{"formula": "Zn4B6O13", "sg": "I-43m", "xc": "DFT-r2SCAN", "mass per unit volume [g cm⁻³]": 4.26, "energy above the convex hull of competing phases [meV atom⁻¹]": -32, "energy of cohesion [eV atom⁻¹]": 5.74}
{"formula": "SrBiCdFeO6", "sg": "P2_1", "xc": "r²SCAN+U", "mass per unit volume [g cm⁻³]": 7.33, "energy above the convex hull of competing phases [meV atom⁻¹]": 37}
{"formula": "IrI2Br2", "sg": "P-1", "case": "no spin", "xc": "r²SCAN+rVV10", "mass per unit volume [g cm⁻³]": 6.42, "energy of cohesion [eV atom⁻¹]": 2.95}
{"formula": "SnTa4WO14", "sg": "Cc", "case": "no spin", "xc": "r²SCAN+rVV10", "mass per unit volume [g cm⁻³]": 8.46, "energy of cohesion [eV atom⁻¹]": 7.07}
{"formula": "La3Re3O11", "sg": "Pn-3", "xc": "DFT-r2SCAN", "mass per unit volume [g cm⁻³]": 9.04, "energy above the convex hull of competing phases [meV atom⁻¹]": 43, "energy of cohesion [eV atom⁻¹]": 6.50, "total DOS at the Fermi energy [per eV per atom]": 0.09}
{"formula": "La2PdSiO6", "sg": "C2/m", "xc": "DFT-r2SCAN", "mass per unit volume [g cm⁻³]": 6.19, "energy above the convex hull of competing phases [meV atom⁻¹]": 100, "energy of cohesion [eV atom⁻¹]": 6.27}
{"formula": "Ti2Ni3Bi3", "sg": "Cm", "xc": "r²SCAN+rVV10", "mass per unit volume [g cm⁻³]": 9.37, "energy above the convex hull of competing phases [meV atom⁻¹]": 63, "energy of cohesion [eV atom⁻¹]": 4.27, "total DOS at the Fermi energy [per eV per atom]": 0.50}
{"formula": "Mo3Al4B2", "sg": "C2/m", "xc": "DFT-r2SCAN", "mass per unit volume [g cm⁻³]": 6.04, "energy above the convex hull of competing phases [meV atom⁻¹]": 42, "energy of cohesion [eV atom⁻¹]": 5.25, "total DOS at the Fermi energy [per eV per atom]": 0.18}
{"formula": "Hf2Ga2N", "sg": "P3", "xc": "DFT-r2SCAN", "mass per unit volume [g cm⁻³]": 11.25, "energy above the convex hull of competing phases [meV atom⁻¹]": 113, "energy of cohesion [eV atom⁻¹]": 5.59, "total DOS at the Fermi energy [per eV per atom]": 0.39}
{"formula": "LiMo4Co5Ge5", "sg": "I-4", "xc": "r²SCAN+rVV10", "mass per unit volume [g cm⁻³]": 8.12, "energy above the convex hull of competing phases [meV atom⁻¹]": -24, "energy of cohesion [eV atom⁻¹]": 4.90}
{"formula": "Ni2Bi", "sg": "Pmma", "xc": "r²SCAN+rVV10", "mass per unit volume [g cm⁻³]": 9.37, "energy above the convex hull of competing phases [meV atom⁻¹]": 41, "energy of cohesion [eV atom⁻¹]": 4.08, "total DOS at the Fermi energy [per eV per atom]": 0.82}
{"formula": "Ni2AlO4", "sg": "Fd-3m", "xc": "DFT-r2SCAN", "mass per unit volume [g cm⁻³]": 5.23, "energy above the convex hull of competing phases [meV atom⁻¹]": 57, "energy of cohesion [eV atom⁻¹]": 5.33, "total DOS at the Fermi energy [per eV per atom]": 0.52}